First-principles data

Crystal, Space group, System, Theory, Remark, Result
gas-phase reaction IrBr2 → IrBr + Br, -, -, a collision-limit estimate on r2SCAN-D4//PBE0-D3(BJ), not checked against measurements; spin-orbit coupling is treated only roughly, "maximum possible log10 k∞ at 200 °C, k∞ in s⁻¹ -23.1; maximum possible log10 k∞ at 300 °C, k∞ in s⁻¹ -16.1; maximum possible log10 k∞ at 400 °C, k∞ in s⁻¹ -11.2"
Si0.5Ge0.5(100)-(2×1) with the single dangling bond of every dimer atom passivated by H, -, "band of the Ge-H stretch of GeH bonded to Ge and two Si (one mode per cell) at the reacting site before the step Si-H* + HfCl4 → Si-HfCl3* + HCl, cell covering 1.2 square nanometres", DFT (PBEsol), "not checked against measurements; one random arrangement of the alloy; rough, from few k-points", "infrared intensity per cell, sum of the two in-plane polarizations 41 km/mol"
the reaction CH2NH2* → CH2* + NH2* on Ru/Si-terminated CsCl-type RuSi(110), -, -, r2SCAN+rVV10//rev-vdW-DF2, "the same calculation in rev-vdW-DF2 missed its lab check; the barrier may be too low, as DFT didn't follow the whole path", barrier height from the adsorbed reactant to the transition state 1.38 eV
non-crystalline Al2O3 with 7.2 surface OH groups per square nanometer, -, "inhibitor layer of hexamethyldisilazane (bound by SiMe3(NHSiMe3) + H* → SiC3H9* + SiC3H11N), cell footprint 1.11 nm²", optB88-vdW//r2SCAN+rVV10, r2SCAN+rVV10 missed its lab check on layers' densities and losses; one patch of a glass that a learned potential made; the slab has a lower form; this layer may not form, reaction energy per molecule for raising the grafting density from 0 to 0.9 nm⁻² -0.97 eV; reaction energy per molecule for raising the grafting density from 0.9 to 1.8 nm⁻² -1.00 eV; reaction energy per molecule for raising the grafting density from 1.8 to 2.7 nm⁻² -0.89 eV; reaction energy per molecule for raising the grafting density from 2.7 to 3.6 nm⁻² -0.20 eV
In4AsP3, P-43m, "Se on P's site, an ordered alloy, with the pure elements as reservoirs", HSE06 hybrid DFT, not checked against measurements, "formation energy with the Fermi level at midgap -0.77 eV; defect charge state q (EF at midgap) 1 e; formation energy (charge +1, Fermi level at VBM) -1.34 eV"
amorphous SiO2 with 4.1 OH per nm², -, "reaction [C2H3O2]* + MoO2Br2 → Br* + [C2H3O2]MoO2Br at a full inhibitor layer of acetic acid (bound by AcOH + OH* → C2H3O2* + H2O; 3.4 per nm²), 1.45 nm² cell", optB88-vdW//r2SCAN+rVV10, not checked against measurements; one patch of a glass that a learned potential made; the slab has a lower form, reaction energy from the separated reactants to the separated products 0.79 eV
CH3NCH2 adsorbed on Si-terminated tetragonal MoSi2(112) precovered with 1.6 N(CH3)2 per nm², -, 1.24 nm² cell, RPBE//rev-vdW-DF2, the same calculation in rev-vdW-DF2 missed its lab check on clean surfaces, ΔE_ads (negative for stable adsorption) -0.68 eV; ΔΔE_ads vs. clean surface (positive = weaker binding) 0.16 eV
the gas-phase dissociative electron attachment e⁻ + B(OH)3 → B(OH)2⁻ + OH, -, -, r2SCAN-D4//ωB97X-D3(BJ), not checked against measurements, thermodynamic energy threshold E_thr at 0 K 5.75 eV
the reaction SiH3Br* → SiH3* + Br* on Mo(111), -, -, RPBE//rev-vdW-DF2, it probably has a faster way to split; no saddle was found on the path, "energy barrier of the proposed pathway from the adsorbed reactant 0.00 eV; highest energy on the proposed pathway, relative to the vapour-phase reactant -1.27 eV"
Lu3TlC, Pm-3m, r2SCAN structure, HSE06 + Boltzmann transport with a constant mean free path, "the same calculation in r2SCAN missed its lab check; its Fermi surface is small, so slight doping could change this greatly", apparent carrier density 1/(e·abs(⟨RH⟩)) at 295 K 0.0362 ×10²² cm⁻³; 295 K Hall mobility per nm of MFP 8.72 cm² V⁻¹ s⁻¹
amorphous HfO2 with 6.7 OH per nm², -, "reaction O-H* + Hf(NMe2)4 → O-Hf(NMe2)3* + HNMe2 (Hf(NMe2)4 = tetrakis(dimethylamido)hafnium) at a full inhibitor layer of benzenethiol (bound by PhSH + OH* → C6H5S* + H2O; 4.2 per nm²), 1.19 nm² cell", r2SCAN+rVV10, "not checked against measurements; a surface atom is drawn up, over an unknown barrier; one patch of a glass that a learned potential made; other bonds change too", reaction energy from the separated reactants to the separated products 0.83 eV
amorphous InGaZnO4 of low density (5.53 g/cm³), -, "O atom (bonded to 1 In, 1 Ga and 2 Zn; 3.76 Å from the defect) at an O vacancy holding one H (charge +1; as H on metal; the missing O was bonded to 1 Ga and 2 Zn; nearest metals Ga at 1.7 Å, Zn at 2.0 Å, Ga at 3.0 Å, Zn at 3.1 Å and Ga at 3.7 Å)", r2SCAN meta-GGA, "not checked against measurements; a learned potential made the glass; without the cell's charged background, about 0.2 eV higher per unit of positive charge; with the core hole its sign may differ", "initial-state oxygen 1s core-electron binding energy minus its mean value in the film without defects 0.22 eV; initial-state contribution to the O 1s binding energy shift, referenced to the same atom with no defect present 0.21 eV"
beta-gallium sesquioxide, C2/m, "Mn_Ga center, Ga site in a shell of 6 O, mean radius 2.00 Å, charge states 0 and -1 with net moments of 4 μB and 5 μB respectively", r2SCAN meta-GGA, the host also self-traps holes; such values missed their lab check, emission FWHM at 0 K for hole capture in charge state -1 0.56 eV
"originally adsorbate-free Si(111) in the (2×2) adatom/rest-atom reconstruction, with 11.7 H nm⁻² added by adsorption", -, simulation cell with a 1.53 nm² cross-section parallel to the surface, HSE06//r2SCAN+rVV10, "a rebuilt layer, which a real surface needn't reach; r2SCAN+rVV10 missed its lab check on level shifts", VBM position of the slab on the absolute vacuum scale -5.17 eV; CBM of the slab vs. vacuum -3.46 eV
β-trisilicon tetranitride, P6_3/m, "Ag_i center, μ_tot(q = 0) = 1 μB, μ_tot(q = -1) = 0 μB", HISS + one-dimensional multiphonon theory with HSE06 coupling, "depends on where the coupling is taken; such values missed their lab check badly, and real capture can be far faster", "σn (direct multiphonon, 300 K, q = 0) 1.2e-15 cm²"
the reaction CH3CH2CH3* → CH3CH2CH2* + H* on Si-terminated Mo3Si(110), -, -, RPBE//rev-vdW-DF2, "the barrier may be too low, as DFT didn't follow the whole path", TS energy vs. gas-phase reactant 1.56 eV
"amorphous multicomponent oxide with In, Ga and Zn cations in a mole ratio of 2:3:1", -, "In atom (bonded to 5 O; to 6 O without the defect; 2.60 Å from the defect) at an O vacancy holding one H (charge -1; as H on metal; the missing O was bonded to 2 In, 1 Ga and 1 Zn; nearest metals In at 1.5 Å, In at 1.8 Å, In at 2.6 Å, In at 2.8 Å and Ga at 3.4 Å)", r2SCAN meta-GGA, "not checked against measurements; a learned potential made the glass; metals trap two of the electrons, and in HSE06 such forms are almost never as stable as charge +1; without the cell's charged background, about 0.2 eV higher per unit of positive charge; with the core hole its sign may differ", "initial-state indium 1s core-electron binding energy minus its mean value in the film without defects 0.12 eV; initial-state contribution to the In 1s binding energy shift, referenced to the same atom with no defect present 0.38 eV"
cobalt disilicide (CoSi2), Fm-3m, "fluorite structure, uniaxial tension along [100], all other stress components relaxed", r2SCAN meta-GGA, "run without spin, though a magnetic state lies lower at the highest stress", true tensile stress σ at ε = 1% 1.37 GPa; true tensile stress σ at ε = 2.5% 3.23 GPa; true tensile stress σ at ε = 5% 6.09 GPa; true tensile stress σ at ε = 7.5% 8.68 GPa; true tensile stress σ at ε = 10% 11.0 GPa; true tensile stress σ at ε = 12.5% 13.1 GPa
gas-phase reaction InF2Cl → InFCl + F, -, -, ωB97M-V//PBE0-D3(BJ), not checked against measurements, BDE at 298 K 433.4 kJ/mol; Gibbs free energy of reaction at 298 K and 1 bar 392 kJ/mol; Gibbs free energy of reaction at 500 K and 1 bar 363 kJ/mol; Gibbs free energy of reaction at 700 K and 1 bar 335 kJ/mol
"Ca and Ge co-doped wurtzite GaN (16.7% and 16.7% of cation sites, respectively)", -, "stress-free, Ga32Ca8Ge8N48 SQS supercell, one configuration", HSE06 hybrid DFT, this method missed its lab check, calculated band gap (counting any defect levels) 2.15 eV
interstitial nitrogen impurity just beneath the (100) face of copper, -, "N coverage of 1.7 atoms/nm², most favorable site at most 2.15 Å beneath the surface", BEEF-vdW on rescaled rev-vdW-DF2 geometries, the same calculation in rev-vdW-DF2 missed its lab check on pure metals, absorption energy of N relative to NH3(g) − 3/2 H2(g) (negative = exothermic) 3.25 eV; energy with respect to surface-adsorbed N 1.60 eV
"amorphous multicomponent oxide with In, Ga and Zn cations in a mole ratio of 1:2:1", -, "In atom (bonded to 5 O and 1 H; to 5 O without the defect; 2.01 Å from the defect) at an O vacancy holding two H (charge +2; as one H on metal and a hydroxyl; the missing O was bonded to 1 In, 2 Ga and 1 Zn; nearest metals Ga at 1.7 Å, Ga at 2.2 Å, In at 2.4 Å, Zn at 2.5 Å and Zn at 3.6 Å)", HSE06 on r2SCAN geometries, "such values missed their lab check, which had only other elements; a learned potential made the glass", indium-115 quadrupolar coupling C_Q -287 MHz
gaseous GaBr⁺, -, "doublet, cation of: gallium monobromide", ωB97X-D3(BJ), -, Ga partial atomic charge (Hirshfeld) 0.86 e; Br partial atomic charge (Hirshfeld) 0.14 e; Hirshfeld Nα − Nβ for the Ga atom 0.66; Hirshfeld Nα − Nβ for the Br atom 0.34
gas-phase dissociative ionization e⁻ + IrCp(cod) → IrCp + cod⁺ + 2 e⁻, -, "cod: 1,5-cyclooctadiene", r2SCAN-D4//ωB97X-D3(BJ), not checked against measurements, thermodynamic energy threshold E_thr at 0 K 13.52 eV